First-principles data

2H-tungsten disulphide (P63/mmc), S-site Cl (ClS) by HSE06 => trap level Et − Ev (+1/0) 1.12 eV, trap depth Ec − Et (+1/0) 0.39 eV
BaRh2Ge4S6 (Pbca), S vacancy, site 8c at 0.0 0.55 0.0 by r2SCAN with HSE06 band edges => trap level Et − Ev (+2/+1) 0.60 eV, trap depth Ec − Et (+2/+1) 1.46 eV, trap level Et − Ev (+1/0) 0.70 eV, trap depth Ec − Et (+1/0) 1.36 eV, trap level Et − Ev (0/-2) 1.54 eV, trap depth Ec − Et (0/-2) 0.52 eV
Ga2SiS (I-42d), Ga vacancy (VGa) by HSE06 (remark: further charges may be stable) => trap level Et − Ev (+1/-1) 0.52 eV, trap depth Ec − Et (+1/-1) 1.60 eV, trap level Et − Ev (-1/-2) 1.89 eV, trap depth Ec − Et (-1/-2) 0.22 eV, trap level Et − Ev (-2/-3) 1.97 eV, trap depth Ec − Et (-2/-3) 0.15 eV
Mg2BaP2 (P-3m1), H interstitial defect (H_i) by r2SCAN+rVV10 with HSE06 band edges => trap level Et − Ev (+1/-1) 1.03 eV, trap depth Ec − Et (+1/-1) 0.76 eV